Simulation summary

Compound  Case  Functional  Remark  Result
Si→N substitution at the MoSi2(110)/Si(111) junction interface  impurity sheet density 1.95×10¹⁴ cm⁻²  r²SCAN  another sort of site lies lower; an idealized interface; this method failed its lab check  change in the conduction-band Schottky barrier with dopant segregation (doped − undoped) 0.06 eV
Mo2N(001) on top of orthorhombic SrZrO3(010)  -  r²SCAN+rVV10  this method failed a lab check: work of separation  work of separation (WoS) 2.56 J m⁻²
Sc(0001) on Al-ended V2AlC(0001) (211 MAX structure)  -  r²SCAN+rVV10  -  interface distance d_int 2.44 angstrom
NbIr(101) on top of NaBiO3(0001)  -  r²SCAN+rVV10  this method failed a lab check: work of separation  work of separation (WoS) 4.97 J m⁻²
Ti(0001)/rock salt-type MgO(110)  -  r²SCAN+rVV10 with HSE06 band edges  -  n-SBH 2.25 eV
NbS2 (2L)  -  r²SCAN+rVV10  this method failed a lab check: work of separation  reversible work of separation per unit interface area 0.367 J m⁻²
WN(0001)/MgB4(100)  -  r²SCAN+rVV10 with HSE06 band edges  this method failed a lab check: a barrier's change between two metals on one substrate  n-SBH 1.02 eV; p-SBH -0.35 eV
CoSi2(110)/Ca3Ti2O7(100)  -  r²SCAN+rVV10 with HSE06 band edges  this method failed a lab check: a barrier's change between two metals on one substrate  n-SBH 0.50 eV; p-SBH 3.53 eV
ScAl3(111) on top of Bi(0001)  -  r²SCAN+rVV10  -  work of separation (WoS) 0.81 J m⁻²; minimum interfacial distance 2.92 angstrom; work function of ScAl3 minus that of Bi 0.21 eV
Hg0.375Cd0.625Te/Cd0.875Mg0.125Se0.25Te0.75 heterostructure on a (001) CdTe substrate  -  HSE06 with spin–orbit coupling  -  electron barrier from Hg0.375Cd0.625Te into Cd0.875Mg0.125Se0.25Te0.75 0.348 eV; hole barrier from Hg0.375Cd0.625Te into Cd0.875Mg0.125Se0.25Te0.75 0.316 eV; computed bandgap of Hg0.375Cd0.625Te 0.603 eV; computed bandgap of Cd0.875Mg0.125Se0.25Te0.75 1.268 eV
SnS/ZrS2 van der Waals heterostructure  -  r²SCAN+rVV10 with HSE06 band edges  unreliable, as it has next to no gap  electron barrier from ZrS2 into SnS 1.614 eV
Cu(001)/HfO2(111) (baddeleyite type)  -  r²SCAN+rVV10 with HSE06 band edges  -  n-SBH 1.71 eV
F-43m BeS(111)B on P63/mmc WSe2(0001)  -  r²SCAN+rVV10 with HSE06 band edges  -  hole barrier from BeS into WSe2 -0.25 eV; electron barrier from WSe2 into BeS 2.41 eV
BaNb deposited on amorphous HfO2  -  r²SCAN  a learned potential made the glass; this method failed a lab check: effective work function on HfO₂  EWF 3.242 eV
Zn0.5625Cd0.4375S0.9375Se0.0625/Zn0.625Cd0.375S0.8125Se0.1875 heterostructure on a (001) GaAs substrate  -  HSE06 with spin–orbit coupling  -  electron barrier from Zn0.5625Cd0.4375S0.9375Se0.0625 into Zn0.625Cd0.375S0.8125Se0.1875 0.038 eV; hole barrier from Zn0.5625Cd0.4375S0.9375Se0.0625 into Zn0.625Cd0.375S0.8125Se0.1875 -0.097 eV; computed bandgap of Zn0.5625Cd0.4375S0.9375Se0.0625 2.527 eV; computed bandgap of Zn0.625Cd0.375S0.8125Se0.1875 2.468 eV
NaCl(100) on top of Cu2CdSnS4(001)  -  r²SCAN+rVV10  -  work of separation (WoS) 0.36 J m⁻²; minimum interfacial distance 2.79 angstrom; interface dipole -0.67 eV
C2/m NbSb2(20-1) on P63/mmc LaSeF(10-10)  -  r²SCAN+rVV10  -  minimum interfacial distance 2.14 angstrom; interface dipole 0.90 eV
Fm-3m BaSe(100) on Pbcn AlTaO4(010)  -  r²SCAN+rVV10  -  work of separation (WoS) 1.44 J m⁻²; minimum interfacial distance 2.57 angstrom; interface dipole -1.08 eV
I4/m Zr5Te4(100) on P63/mmc BN(0001)  -  r²SCAN+rVV10  this method failed a lab check: work of separation  work of separation (WoS) 0.20 J m⁻²
monoclinic BiVO4(010) on top of Zr3GeO8(001)  -  r²SCAN+rVV10  -  work of separation (WoS) 2.06 J m⁻²; minimum interfacial distance 2.22 angstrom; interface dipole 0.10 eV
BaCu2O2(100) on top of Sb2Te3(0001)  -  r²SCAN+rVV10  -  work of separation (WoS) 0.53 J m⁻²; minimum interfacial distance 2.52 angstrom; interface dipole -0.79 eV
β-Al1.25In0.25Ga0.5O3/β-AlGaO3 on β-AlGaO3(−201)  -  a dielectric-dependent hybrid with spin–orbit coupling  -  electron barrier from β-Al1.25In0.25Ga0.5O3 into β-AlGaO3 0.117 eV; computed bandgap of β-Al1.25In0.25Ga0.5O3 6.067 eV; computed bandgap of β-AlGaO3 6.335 eV
Pnma Sb2S3(100) on Pbcm TlF(100)  -  r²SCAN+rVV10 with HSE06 band edges  -  hole barrier from Sb2S3 into TlF 0.34 eV; electron barrier from TlF into Sb2S3 -1.37 eV
Pnma Sb2Se3(101) on P4/nmm PrOBr(001)  -  r²SCAN+rVV10  -  work of separation (WoS) 0.19 J m⁻²; minimum interfacial distance 3.47 angstrom; interface dipole -0.09 eV
ZnTe/In0.625Al0.375As heterostructure on a (110) AlP0.3125Sb0.6875 substrate  -  HSE06 with spin–orbit coupling  -  hole barrier from ZnTe into In0.625Al0.375As 0.201 eV; computed bandgap of ZnTe 2.014 eV; computed bandgap of In0.625Al0.375As 1.093 eV
La in place of Ni at the interface of NiSi(100) on Si(111)  1.3×10¹⁴ per cm²  HSE  another sort of site lies lower; an idealized interface; the same calculation in r2SCAN failed its lab check  electron Schottky barrier height 0.37 eV; valence-band Schottky barrier 0.78 eV
crystalline HfV deposited on amorphous Al2O3  -  r²SCAN with HSE06 band edges  a learned potential made the glass; doubtful  p-SBH 4.637 eV
ZnCN2(100)/MnPS3(001) stack  -  r²SCAN+rVV10 with HSE06 band edges  -  hole barrier from ZnCN2 into MnPS3 1.24 eV; electron barrier from MnPS3 into ZnCN2 3.17 eV
crystalline MoVN2 deposited on amorphous Al2O3, interfacial oxygen 4.5 nm⁻²  -  r²SCAN with HSE06 band edges  a learned potential made the glass; doubtful  p-SBH 2.867 eV
Fm-3m Co2FeGa(110) on Fddd Sc2Te3(001)  -  r²SCAN+rVV10  -  minimum interfacial distance 2.54 angstrom; interface dipole 0.20 eV
crystalline W3Cr deposited on amorphous Al2O3, interfacial oxygen 4.5 nm⁻²  -  r²SCAN with HSE06 band edges  a learned potential made the glass; doubtful  p-SBH 4.002 eV
MgF2(100)/Cu3NbS4(110) stack  -  r²SCAN+rVV10 with HSE06 band edges  -  hole barrier from MgF2 into Cu3NbS4 -5.38 eV; electron barrier from Cu3NbS4 into MgF2 1.67 eV